formula  symmetry  theory  result
cubic ZrTaOs₂(1 1 0)  Fm3̄m  r²SCAN  γ_surf 1.90 J/m2
monoclinic Hg₂Zn₂Se₃S  C2  r2SCAN+rVV10  ΔHf -0.54 eV atom⁻¹
cubic In₃AlSb₄  P4̄3m  r2SCAN+rVV10  crystallographic density Dx 5.37 g/cc; formation energy with respect to competing phases 6 meV/atom; E_coh per atom 3.06 eV atom⁻¹
orthorhombic NaLaSb₂O₇(1 1 2)  Imma  r²SCAN  γ_surf 1.36 J/m2
monoclinic Li₂CdGeO₄  Pc  r²SCAN  magnetization M 0.00 Bohr magnetons per atom
tetragonal Zr₃Si₄Se  I4̄m2  r²SCAN  Wulff-averaged surface energy 0.59 J/m2; dominant facet family's share of the equilibrium crystal shape (ECS) area 74 %; flatness of the Wulff construction 5.76; elongation of the equilibrium morphology 1; Wadell sphericity of the Wulff polyhedron 0.59; formation energy ΔEf for a 5 nm crystallite -0.801 eV atom⁻¹
tetragonal MgIn₂SnN₄  I4̄  r2SCAN+rVV10  crystallographic density Dx 6.08 g/cc; formation energy with respect to competing phases 18 meV/atom; E_coh per atom 4.04 eV atom⁻¹
LiY2AsO6  P21/c  HSE  theoretical VBM–CBM gap 6.39 eV